Simulation summary

cubic praseodymium aluminum vanadium oxide Pr$_{3}$Al$_{3}$V$_{2}$O$_{12}$ (Ia$\bar{3}$d) by r²SCAN (remark: 4f moments left out; the magnetic order is undecided) -> maximum local magnetic moment 1.56 μB
Li9WN5 (I-4) by r²SCAN -> V/N 9.7 Å³ per atom